Relaxed structures from a DFT study of an O vacancy near the interface of nitrided SiO2 on the polar faces of 4H-SiC

They can include metastable forms and reference structures, such as a clean host or a free molecule. Learned potentials proposed many of the starting structures, and made any amorphous part.

A reaction's end (C83H5N13O62Si122), relaxed in r2SCAN:
285
Lattice="11.0972 0 0 -0.4268 11.089 0 -0.4669 -0.38 26.8402" pbc="T T T"
C 8.001 0.701 0.532
C 2.042 2.05 0.712
C 3.301 7.284 0.689
C 0.217 7.941 0.679
C 10.144 2.932 0.797
C 6.352 6.509 0.756
N 5.017 1.373 0.924
C 1.231 5.053 0.869
N 8.385 8.782 0.885
N 5.416 9.563 0.865
N 2.461 10.244 0.939
N 10.556 10.965 0.897
N 7.107 3.604 0.97
N 4.205 4.279 0.976
N 9.261 5.818 1.003
Si 7.115 10.006 1.249
Si 9.741 1.13 1.307
Si 6.694 1.899 1.347
Si 5.039 7.849 1.28
Si 2.005 8.545 1.325
Si 10.057 9.283 1.294
Si 1.589 0.318 1.362
Si 3.77 2.583 1.364
Si 0.778 3.326 1.426
Si 8.789 4.131 1.428
Si 5.853 4.772 1.438
Si 2.958 5.511 1.428
Si 8.06 7.071 1.402
Si 4.15 10.754 1.361
Si -0.147 6.244 1.464
C 9.692 1.131 3.213
C 6.719 1.854 3.241
C 5.002 7.771 3.198
C 2 8.494 3.226
C 10.134 9.237 3.21
C 7.138 10.028 3.183
C 4.15 10.731 3.25
C 1.587 0.375 3.251
C 3.721 2.589 3.261
C 0.755 3.331 3.293
C 8.841 4.085 3.297
C 5.865 4.826 3.304
C 2.892 5.562 3.296
C -0.111 6.286 3.316
C 7.989 7.055 3.278
Si 8.845 10.486 3.846
Si 6.285 0.139 3.878
Si 3.295 0.867 3.893
Si 0.308 1.602 3.886
Si 8.415 2.351 3.889
Si 5.435 3.087 3.9
Si 2.462 3.827 3.914
Si 10.556 4.559 3.922
Si 7.566 5.327 3.922
Si 4.592 6.062 3.906
Si 1.599 6.785 3.908
Si 9.698 7.537 3.905
Si 6.708 8.297 3.858
Si 3.717 9.004 3.863
Si 0.73 9.736 3.873
C 6.281 0.139 5.782
C 3.295 0.874 5.789
C 0.304 1.608 5.779
C 8.417 2.352 5.785
C 5.437 3.094 5.79
C 2.452 3.835 5.799
C 10.554 4.571 5.803
C 7.563 5.326 5.804
C 4.586 6.065 5.795
C 1.592 6.792 5.799
C 9.693 7.539 5.793
C 6.7 8.285 5.77
C 3.715 9.005 5.773
C 0.731 9.737 5.774
C 8.841 10.482 5.755
Si 1.585 0.372 6.4
Si 9.694 1.112 6.396
Si 6.712 1.861 6.417
Si 3.732 2.602 6.412
Si 0.74 3.337 6.41
Si 8.838 4.086 6.408
Si 5.857 4.826 6.422
Si 2.88 5.565 6.416
Si -0.124 6.306 6.411
Si 7.983 7.053 6.418
Si 4.999 7.787 6.417
Si 2.012 8.515 6.422
Si 10.121 9.26 6.412
Si 7.133 10.001 6.407
Si 4.146 10.731 6.413
C 1.585 0.371 8.283
C 9.691 1.11 8.278
C 6.708 1.868 8.31
C 3.734 2.609 8.293
C 0.737 3.342 8.292
C 8.829 4.094 8.283
C 5.85 4.827 8.312
C 2.879 5.569 8.296
C -0.132 6.315 8.29
C 7.982 7.052 8.314
C 4.994 7.784 8.312
C 2.006 8.518 8.322
C 10.12 9.267 8.309
C 7.129 10.001 8.305
C 4.141 10.733 8.313
Si -0.116 -0.099 8.94
Si 7.987 0.635 8.941
Si 4.999 1.373 8.943
Si 2.035 2.086 8.892
Si 10.094 2.844 8.873
Si 7.132 3.599 8.94
Si 4.145 4.334 8.949
Si 1.163 5.101 8.893
Si 9.268 5.811 8.936
Si 6.273 6.554 8.947
Si 8.413 8.779 8.945
Si 3.288 7.287 8.958
Si 0.291 8.029 8.955
Si 5.422 9.502 8.95
Si 2.431 10.243 8.957
C 10.082 2.844 10.726
C 7.986 0.643 10.843
C 4.991 1.378 10.841
C 2.042 2.079 10.756
C 7.136 3.607 10.838
C 1.16 5.116 10.755
C 9.267 5.811 10.841
C 6.272 6.556 10.844
C 8.411 8.79 10.842
C -0.113 -0.086 10.851
C 4.144 4.339 10.858
C 3.276 7.283 10.866
C 0.275 8.03 10.867
C 5.413 9.496 10.854
C 2.422 10.241 10.871
Si 0.729 3.345 11.161
Si 8.862 4.075 11.449
Si 7.986 7.059 11.447
Si 1.587 0.406 11.511
Si 9.706 1.153 11.453
Si 6.697 1.884 11.455
Si 3.703 2.613 11.469
Si 5.861 4.834 11.485
Si 2.84 5.552 11.49
Si -0.125 6.288 11.495
Si 4.982 7.764 11.5
Si 1.98 8.509 11.494
Si 10.113 9.292 11.492
Si 7.117 10.01 11.47
Si 4.139 10.739 11.471
C 0.727 3.341 12.887
C 6.679 1.899 13.33
C 7.991 7.072 13.312
C 9.719 1.184 13.361
C 3.686 2.629 13.381
C 8.895 4.064 13.376
C 5.896 4.849 13.4
C 2.815 5.518 13.423
C -0.136 6.267 13.449
C 4.959 7.739 13.423
C 1.959 8.503 13.38
C 10.101 9.328 13.407
C 7.105 10.023 13.363
C 4.133 10.73 13.363
C 1.587 0.43 13.505
Si 0.356 1.853 13.914
Si 8.4 2.372 13.944
Si 2.209 3.753 13.896
Si -0.377 4.401 13.914
Si 7.652 5.349 13.938
Si 3.675 9.002 13.939
Si 6.25 0.174 13.966
Si 3.328 0.905 14.014
Si 5.417 3.15 14.008
Si 9.668 7.595 13.979
Si 6.69 8.274 13.987
Si 8.793 10.569 13.981
Si 4.537 5.979 14.055
Si 1.56 6.75 14.082
Si 0.707 9.759 14.089
C 0.736 3.317 15.208
H 6.698 8.263 15.468
O 3.631 0.997 15.638
O 8.376 2.209 15.599
O 7.928 5.466 15.556
O 3.473 8.978 15.562
O 8.533 10.768 15.623
N 6.291 0.429 15.714
O 4.507 5.692 15.69
N 9.488 7.784 15.688
N 5.378 3.138 15.776
N 0.718 9.446 15.842
N 1.629 6.817 15.854
Si 7.897 0.769 16.254
Si 5.048 1.492 16.302
H 0.732 3.294 16.298
Si 2.124 8.454 16.298
Si 8.966 6.322 16.467
O 10.369 5.474 16.672
Si 10.45 8.787 16.722
Si 4.986 4.541 16.754
H 8.373 3.457 17.04
Si 0.614 6.279 17.169
O 6.027 5.306 17.735
O 0.024 7.697 17.736
O 7.857 0.958 17.837
O 3.896 3.944 17.845
O 8.204 6.839 17.764
O 2.596 8.379 17.82
O 4.882 1.524 17.914
O 8.449 3.856 17.919
O 9.713 9.684 17.858
H 9.286 3.52 18.255
Si 6.858 6.427 18.549
O 1.158 5.657 18.588
Si 3.921 2.574 18.719
O 5.984 7.795 18.712
O 0.21 0.684 18.801
O 2.425 1.987 18.827
Si 9.959 10.501 19.227
Si 2.435 8.859 19.338
O 1.987 10.413 19.274
Si 7.592 0.574 19.405
O 6.02 10.471 19.445
Si 1.672 0.745 19.496
O 8.988 -0.123 19.819
Si 5.514 8.94 19.765
O 7.413 5.863 19.958
Si 0.667 6.36 20.011
O 3.913 8.87 19.976
O 10.13 6.131 20.1
O 1.406 7.834 20.085
O 4.453 2.668 20.23
O 8.899 3.744 20.634
O -0.41 9.842 20.559
Si 8.783 5.388 20.683
Si 7.899 2.496 21.041
O 1.437 0.877 21.11
O 6.125 8.463 21.172
O 1.201 5.639 21.366
O 6.548 3.247 21.581
Si 5.111 2.516 21.69
Si 0.224 10.707 21.807
O 5.48 0.989 22.127
O 8.597 5.84 22.224
O 7.734 10.247 22.153
O 8.57 1.724 22.326
Si 6.653 9.12 22.524
O 10.571 0.112 22.778
O 4.098 3.07 22.801
O 1.284 9.927 22.759
Si 8.987 0.284 22.946
Si 1.328 5.74 22.968
O 2.388 6.871 23.422
O 7.355 7.972 23.359
O 5.454 9.798 23.371
Si 5.333 0.21 23.549
O 1.882 4.317 23.472
Si 7.753 6.425 23.452
O 6.404 5.552 23.677
O -0.048 6.092 23.732
O 3.765 0.181 23.847
Si 3.219 3.623 24.031
Si 2.064 10.335 24.129
O 8.606 0.023 24.519
O 4.623 7.274 24.661
O 6.142 0.924 24.779
O 4.181 4.657 24.813
Si 5.31 5.81 24.83
O 8.657 6.438 24.775
Si 3.025 7.488 24.765
O 2.593 9.022 24.882
O 1.546 0.101 25.117
O 2.662 2.5 25.053
Si 10.161 6.02 25.083
O -0.037 2.114 25.207
O 8.302 2.373 25.326
Si 7.615 0.88 25.489
O 10.053 4.442 25.472
Si 1.444 1.62 25.675
Si 9.767 2.892 25.819
O 2.551 6.695 26.11
O -0.29 7.139 26.107
O 6.143 5.845 26.209
H 0.813 4.678 26.62

A reaction's end (C83H5N13O62Si122), relaxed in r2SCAN:
285
Lattice="11.0972 0 0 -0.4268 11.089 0 -0.4669 -0.38 26.8402" pbc="T T T"
C 7.981 0.703 0.553
C 2.032 2.068 0.701
C 6.348 6.52 0.75
C 3.291 7.296 0.695
C 0.212 7.946 0.675
C 10.13 2.943 0.789
N 5.004 1.377 0.924
C 1.213 5.06 0.855
N 8.374 8.786 0.888
N 5.405 9.566 0.867
N 2.449 10.25 0.937
N 10.543 10.972 0.892
N 7.093 3.606 0.969
N 4.192 4.285 0.969
N 9.247 5.825 1.008
Si 1.577 0.328 1.349
Si 9.728 1.137 1.305
Si 5.03 7.854 1.282
Si 1.994 8.552 1.332
Si 10.047 9.288 1.288
Si 7.103 10.007 1.256
Si 6.678 1.902 1.355
Si 3.758 2.59 1.361
Si 0.764 3.334 1.418
Si 8.776 4.136 1.429
Si 5.842 4.778 1.427
Si 2.944 5.517 1.419
Si 8.049 7.077 1.409
Si 4.138 10.757 1.36
Si -0.16 6.25 1.46
C 1.577 0.378 3.242
C 9.682 1.131 3.21
C 6.707 1.854 3.244
C 4.994 7.769 3.199
C 1.991 8.495 3.229
C 10.126 9.235 3.205
C 7.127 10.025 3.186
C 4.14 10.73 3.248
C 3.711 2.59 3.257
C 0.744 3.332 3.287
C 8.829 4.084 3.297
C 5.854 4.827 3.297
C 2.88 5.562 3.289
C -0.12 6.285 3.313
C 7.98 7.054 3.282
Si 8.837 10.483 3.842
Si 6.274 0.136 3.878
Si 3.285 0.867 3.889
Si 0.299 1.602 3.881
Si 8.405 2.349 3.888
Si 5.424 3.088 3.897
Si 2.451 3.826 3.91
Si 10.545 4.558 3.919
Si 7.555 5.325 3.921
Si 4.581 6.059 3.903
Si 1.589 6.783 3.905
Si 9.69 7.535 3.905
Si 6.698 8.293 3.862
Si 3.709 9.002 3.862
Si 0.72 9.737 3.869
C 6.272 0.13 5.78
C 3.286 0.866 5.784
C 0.297 1.601 5.774
C 8.409 2.344 5.782
C 5.428 3.087 5.787
C 2.443 3.827 5.795
C 10.545 4.562 5.8
C 7.553 5.316 5.802
C 4.576 6.055 5.792
C 1.584 6.783 5.797
C 9.686 7.529 5.792
C 6.691 8.274 5.771
C 3.708 8.995 5.772
C 0.724 9.729 5.769
C 8.833 10.472 5.751
Si 1.577 0.363 6.395
Si 9.686 1.102 6.391
Si 6.703 1.852 6.413
Si 3.723 2.593 6.409
Si 0.731 3.328 6.407
Si 8.829 4.076 6.406
Si 5.847 4.816 6.421
Si 2.871 5.555 6.415
Si -0.131 6.295 6.411
Si 7.975 7.041 6.418
Si 4.99 7.775 6.416
Si 2.004 8.505 6.419
Si 10.114 9.25 6.408
Si 7.125 9.99 6.403
Si 4.137 10.721 6.409
C 1.577 0.354 8.277
C 9.684 1.094 8.271
C 6.701 1.851 8.304
C 3.726 2.593 8.289
C 0.73 3.328 8.29
C 8.822 4.078 8.281
C 5.842 4.81 8.312
C 2.872 5.551 8.297
C -0.138 6.296 8.29
C 7.976 7.032 8.313
C 4.987 7.764 8.31
C 2 8.499 8.32
C 10.114 9.248 8.304
C 7.122 9.982 8.299
C 4.133 10.715 8.307
Si -0.124 -0.117 8.932
Si 7.981 0.617 8.931
Si 4.991 1.354 8.936
Si 2.027 2.069 8.886
Si 10.088 2.826 8.869
Si 7.125 3.581 8.937
Si 1.159 5.085 8.898
Si 9.263 5.793 8.937
Si 6.267 6.534 8.948
Si 8.406 8.759 8.939
Si 5.414 9.482 8.944
Si 4.138 4.316 8.951
Si 3.282 7.267 8.96
Si 0.286 8.01 8.952
Si 2.422 10.223 8.95
C 2.033 2.055 10.748
C 10.079 2.822 10.721
C -0.12 -0.113 10.84
C 7.98 0.617 10.829
C 4.984 1.351 10.831
C 7.131 3.581 10.834
C 1.16 5.094 10.764
C 9.265 5.785 10.844
C 6.269 6.528 10.847
C 8.406 8.762 10.834
C 5.405 9.466 10.845
C 4.139 4.314 10.864
C 3.272 7.255 10.871
C 0.271 8.003 10.864
C 2.412 10.214 10.862
Si 0.724 3.321 11.162
Si 9.699 1.128 11.441
Si 6.692 1.855 11.44
Si 8.857 4.046 11.447
Si 7.983 7.032 11.447
Si 1.578 0.38 11.498
Si 3.694 2.583 11.462
Si 5.859 4.805 11.489
Si 2.842 5.527 11.509
Si -0.129 6.263 11.502
Si 4.979 7.734 11.503
Si 1.975 8.481 11.493
Si 10.108 9.264 11.48
Si 7.111 9.982 11.453
Si 4.129 10.709 11.457
C 0.725 3.315 12.888
C 9.713 1.153 13.343
C 6.674 1.858 13.308
C 7.99 7.041 13.315
C 7.098 9.989 13.338
C 4.121 10.691 13.342
C 3.674 2.587 13.37
C 8.892 4.027 13.371
C 5.9 4.805 13.409
C 4.961 7.701 13.431
C 1.956 8.47 13.379
C 10.098 9.293 13.392
C 1.575 0.4 13.484
C 2.825 5.487 13.466
C -0.137 6.239 13.467
Si 6.237 0.134 13.937
Si 0.345 1.821 13.905
Si 8.39 2.334 13.941
Si 2.204 3.716 13.906
Si -0.385 4.366 13.916
Si 7.66 5.313 13.941
Si 3.674 8.966 13.932
Si 8.79 10.534 13.947
Si 3.314 0.861 13.997
Si 5.408 3.091 13.985
Si 9.663 7.569 13.985
Si 6.69 8.248 13.982
Si 4.562 5.938 14.095
Si 1.56 6.723 14.108
Si 0.702 9.733 14.069
C 0.721 3.279 15.21
H 6.705 8.251 15.463
O 3.595 0.918 15.627
O 8.356 2.151 15.584
O 7.969 5.445 15.551
O 3.477 8.94 15.556
O 8.531 10.707 15.582
N 6.265 0.361 15.681
N 5.343 3.032 15.738
O 4.629 5.647 15.746
N 9.485 7.782 15.704
N 0.716 9.443 15.819
N 1.622 6.814 15.892
Si 7.882 0.706 16.198
Si 5.015 1.404 16.29
H 0.707 3.253 16.3
Si 2.117 8.467 16.303
Si 8.959 6.333 16.476
Si 5.055 4.407 16.742
Si -0.638 8.805 16.717
O 10.34 5.471 16.776
Si 0.6 6.294 17.215
O 6.283 4.857 17.716
O 7.844 0.778 17.782
O 3.927 3.907 17.841
O 8.13 6.754 17.779
O 0.022 7.727 17.753
O 2.57 8.517 17.829
O 9.757 9.742 17.836
O 4.844 1.458 17.907
O 1.19 5.713 18.633
Si 6.948 6.024 18.61
Si 4.019 2.577 18.78
O 0.271 0.685 18.89
O 6.315 9.661 18.86
O 5.796 7.083 18.998
O 2.526 2.033 19.09
Si 7.473 0.005 19.158
Si 9.972 10.5 19.247
Si 2.52 8.915 19.375
O 2.119 10.479 19.464
Si 1.714 0.771 19.647
H 9.18 2.492 19.551
Si 5.579 8.505 19.726
O 8.945 -0.231 19.802
O 7.711 5.477 19.922
H 6.573 0.734 20.022
O 8.327 2.488 19.99
O 4.01 8.77 19.961
Si 0.774 6.446 20.058
O 1.503 7.901 20.129
O 4.753 2.817 20.195
O 10.242 6.372 20.203
O -0.398 9.812 20.562
Si 8.948 5.727 20.94
O 1.358 0.876 21.238
O 6.237 8.426 21.199
O 1.297 5.675 21.387
Si 8.247 2.989 21.534
Si 5.256 2.669 21.724
O 9.223 4.287 21.657
O 6.701 3.388 21.842
Si 0.181 10.644 21.855
O 8.469 6.726 22.102
O 5.507 1.135 22.169
O 7.512 10.482 22.193
Si 6.521 9.261 22.538
O 8.734 1.86 22.588
O 4.113 3.204 22.735
O 10.485 -0.054 22.809
O 1.261 9.89 22.803
Si 8.951 0.322 23.035
Si 1.346 5.797 22.994
O 5.169 9.849 23.18
Si 5.248 0.291 23.52
O 1.918 4.4 23.534
Si 7.704 6.822 23.508
O 2.346 6.975 23.459
O 6.454 5.787 23.643
O -0.077 6.093 23.698
O 7.176 8.327 23.655
O 3.677 0.321 23.812
Si 3.266 3.682 24.025
Si 2.044 10.395 24.139
O 8.611 0.003 24.603
O 8.686 6.622 24.747
O 4.607 7.336 24.689
O 6.121 0.851 24.789
O 4.272 4.693 24.794
Si 5.346 5.898 24.817
Si 3.016 7.572 24.793
O 2.637 9.122 24.92
O 2.685 2.558 25.045
O 1.505 0.162 25.107
Si 10.141 6.062 25.061
O -0.035 2.211 25.197
O 8.259 2.366 25.354
O 9.933 4.492 25.447
Si 7.585 0.864 25.526
Si 1.444 1.688 25.659
Si 9.727 2.924 25.808
O 2.537 6.745 26.114
O -0.266 7.137 26.104
O 6.178 5.907 26.198
H 0.788 4.687 26.604

A reaction's end (C83H5N13O62Si122), relaxed in r2SCAN:
285
Lattice="11.0972 0 0 -0.4268 11.089 0 -0.4669 -0.38 26.8402" pbc="T T T"
C 8.005 0.704 0.541
C 2.043 2.051 0.714
C 3.301 7.281 0.69
C 0.216 7.941 0.674
C 10.146 2.932 0.802
C 6.354 6.508 0.754
N 5.019 1.373 0.927
C 1.232 5.053 0.871
N 8.386 8.782 0.885
N 5.418 9.563 0.866
N 2.463 10.245 0.941
N 10.557 10.966 0.9
N 7.107 3.604 0.973
N 4.206 4.279 0.978
N 9.261 5.818 1.004
Si 9.743 1.131 1.313
Si 5.04 7.849 1.278
Si 2.006 8.545 1.323
Si 10.058 9.284 1.294
Si 7.117 10.007 1.251
Si 1.59 0.319 1.364
Si 6.695 1.899 1.352
Si 3.771 2.583 1.366
Si 0.78 3.326 1.429
Si 8.79 4.131 1.431
Si 5.855 4.772 1.439
Si 2.959 5.51 1.431
Si 8.061 7.071 1.403
Si 4.151 10.754 1.363
Si -0.146 6.244 1.462
C 9.694 1.131 3.217
C 6.72 1.855 3.244
C 5.003 7.771 3.197
C 2.001 8.494 3.225
C 10.135 9.237 3.21
C 7.139 10.028 3.184
C 1.588 0.376 3.253
C 3.723 2.589 3.263
C 0.757 3.331 3.296
C 8.841 4.086 3.299
C 5.866 4.826 3.305
C 2.893 5.562 3.299
C -0.11 6.286 3.315
C 7.989 7.055 3.278
C 4.152 10.731 3.251
Si 8.846 10.486 3.847
Si 6.286 0.139 3.88
Si 3.296 0.867 3.895
Si 0.309 1.603 3.889
Si 8.416 2.351 3.892
Si 5.436 3.087 3.902
Si 2.463 3.827 3.917
Si 10.557 4.56 3.923
Si 7.567 5.327 3.923
Si 4.594 6.062 3.907
Si 1.6 6.785 3.908
Si 9.699 7.537 3.905
Si 6.709 8.297 3.859
Si 3.719 9.004 3.862
Si 0.731 9.736 3.873
C 6.282 0.139 5.783
C 3.296 0.874 5.79
C 0.306 1.608 5.781
C 8.418 2.353 5.787
C 5.439 3.094 5.792
C 2.454 3.835 5.8
C 10.555 4.571 5.803
C 7.564 5.326 5.805
C 4.587 6.065 5.795
C 1.593 6.792 5.799
C 9.694 7.539 5.793
C 6.701 8.285 5.771
C 3.717 9.005 5.773
C 0.732 9.737 5.773
C 8.842 10.482 5.756
Si 1.587 0.372 6.401
Si 9.694 1.112 6.397
Si 6.713 1.861 6.42
Si 3.733 2.601 6.414
Si 0.741 3.336 6.41
Si 8.839 4.086 6.41
Si 5.859 4.826 6.423
Si 2.881 5.565 6.416
Si -0.123 6.307 6.411
Si 7.984 7.053 6.419
Si 5 7.787 6.417
Si 2.013 8.515 6.421
Si 10.122 9.261 6.412
Si 7.134 10.001 6.408
Si 4.147 10.731 6.414
C 1.586 0.371 8.283
C 9.691 1.11 8.28
C 6.71 1.868 8.312
C 3.736 2.608 8.294
C 0.737 3.341 8.293
C 8.829 4.094 8.285
C 5.852 4.826 8.313
C 2.88 5.568 8.295
C -0.132 6.315 8.289
C 7.983 7.052 8.315
C 4.996 7.784 8.311
C 2.008 8.518 8.321
C 10.121 9.267 8.309
C 7.13 10.001 8.306
C 4.143 10.733 8.314
Si -0.116 -0.098 8.94
Si 7.988 0.635 8.944
Si 5.001 1.373 8.945
Si 2.036 2.086 8.892
Si 10.093 2.844 8.875
Si 7.133 3.598 8.944
Si 4.147 4.333 8.949
Si 1.164 5.101 8.89
Si 9.268 5.811 8.937
Si 6.274 6.553 8.947
Si 8.414 8.78 8.946
Si 3.29 7.287 8.955
Si 0.293 8.03 8.953
Si 5.424 9.502 8.951
Si 2.433 10.243 8.957
C 10.082 2.845 10.728
C -0.112 -0.084 10.848
C 7.986 0.643 10.847
C 4.994 1.377 10.844
C 2.044 2.08 10.755
C 7.136 3.606 10.843
C 1.16 5.115 10.751
C 9.267 5.809 10.841
C 6.274 6.554 10.845
C 8.413 8.79 10.843
C 4.146 4.34 10.857
C 3.278 7.282 10.862
C 0.277 8.03 10.864
C 5.415 9.494 10.854
C 2.424 10.241 10.87
Si 0.729 3.344 11.161
Si 7.987 7.057 11.446
Si 1.588 0.406 11.507
Si 9.705 1.155 11.458
Si 6.698 1.884 11.464
Si 3.705 2.614 11.469
Si 8.861 4.074 11.455
Si 5.862 4.832 11.488
Si 2.839 5.551 11.483
Si -0.125 6.287 11.49
Si 4.984 7.761 11.497
Si 1.983 8.508 11.49
Si 10.116 9.296 11.486
Si 7.119 10.01 11.473
Si 4.142 10.737 11.471
C 0.726 3.341 12.886
C 6.68 1.899 13.341
C 7.994 7.071 13.313
C 9.718 1.186 13.367
C 3.686 2.63 13.379
C 8.893 4.064 13.385
C 5.897 4.847 13.408
C 2.81 5.517 13.41
C -0.137 6.267 13.441
C 4.962 7.733 13.419
C 1.964 8.5 13.374
C 10.108 9.334 13.399
C 7.107 10.021 13.367
C 4.139 10.725 13.363
C 1.588 0.431 13.496
Si 0.356 1.854 13.915
Si 2.209 3.754 13.894
Si -0.379 4.399 13.913
Si 7.652 5.349 13.945
Si 3.681 8.996 13.934
Si 6.255 0.174 13.979
Si 3.33 0.903 14.001
Si 8.4 2.373 13.968
Si 5.415 3.148 14.02
Si 4.527 5.972 14.048
Si 9.675 7.602 13.958
Si 6.69 8.272 13.984
Si 8.796 10.57 13.983
Si 1.557 6.745 14.073
Si 0.718 9.759 14.079
C 0.738 3.323 15.208
H 6.697 8.256 15.466
O 3.628 0.987 15.619
O 8.376 2.212 15.618
O 7.926 5.484 15.568
O 3.489 8.946 15.558
O 8.538 10.764 15.625
N 6.298 0.428 15.73
O 4.451 5.66 15.674
N 9.507 7.809 15.668
N 5.366 3.134 15.793
N 1.612 6.801 15.849
N 0.744 9.443 15.829
Si 7.912 0.773 16.269
Si 5.034 1.476 16.308
H 0.729 3.299 16.298
Si 2.134 8.434 16.29
Si 8.969 6.371 16.438
O 10.323 5.468 16.711
Si -0.616 8.799 16.708
Si 4.975 4.548 16.761
Si 0.597 6.264 17.167
O 5.984 5.476 17.66
O 8.217 6.878 17.748
O 0.025 7.693 17.724
O 2.603 8.367 17.814
O 9.773 9.708 17.84
O 7.911 0.934 17.86
O 4.795 1.448 17.903
O 3.948 3.945 17.901
H 7.527 3.223 18.022
Si 6.841 6.545 18.509
O 1.153 5.653 18.584
Si 3.925 2.544 18.736
O 6.832 3.203 18.69
O 6.013 7.911 18.733
O 2.399 2.013 18.845
O 0.156 0.72 18.877
H 6.821 4.086 19.078
O 1.936 10.423 19.219
Si 9.967 10.476 19.244
Si 2.412 8.879 19.32
Si 7.632 0.555 19.438
Si 1.649 0.766 19.508
O 5.966 10.551 19.483
Si 5.483 9.023 19.799
O 8.521 10.788 19.812
O 7.405 5.809 19.856
Si 0.663 6.366 20
O 3.883 8.915 19.978
O 10.119 6.147 20.081
O 1.4 7.839 20.071
O 4.434 2.599 20.258
O 8.891 3.745 20.581
O -0.388 9.824 20.573
Si 8.783 5.382 20.65
Si 7.932 2.456 21.016
O 1.467 0.855 21.133
O 6.087 8.517 21.198
O 1.19 5.649 21.357
O 6.568 3.192 21.564
Si 5.129 2.47 21.7
Si 0.241 10.689 21.82
O 5.49 0.949 22.158
O 8.551 5.854 22.173
O 7.7 10.296 22.19
O 8.635 1.757 22.337
Si 6.644 9.146 22.555
O 10.58 0.083 22.788
O 4.136 3.048 22.822
O 1.297 9.91 22.777
Si 9.004 0.308 22.967
Si 1.334 5.735 22.959
O 7.373 7.982 23.343
O 1.908 4.31 23.438
Si 7.745 6.43 23.432
O 2.385 6.871 23.424
O 5.455 9.783 23.444
Si 5.335 0.2 23.591
O 6.393 5.565 23.666
O -0.045 6.071 23.725
O 3.766 0.176 23.887
Si 3.232 3.614 24.026
Si 2.063 10.328 24.151
O 8.628 0.048 24.542
O 8.661 6.42 24.744
O 4.618 7.272 24.669
O 6.147 0.931 24.806
O 4.183 4.656 24.816
Si 5.309 5.81 24.831
Si 3.019 7.481 24.771
O 2.585 9.013 24.907
O 1.538 0.099 25.127
O 2.655 2.504 25.051
Si 10.164 6.015 25.077
O -0.04 2.115 25.209
O 8.296 2.391 25.34
Si 7.622 0.892 25.507
O 10.059 4.444 25.482
Si 1.441 1.622 25.677
Si 9.767 2.894 25.826
O 2.547 6.681 26.113
O -0.299 7.142 26.099
O 6.149 5.844 26.206
H 0.816 4.677 26.623
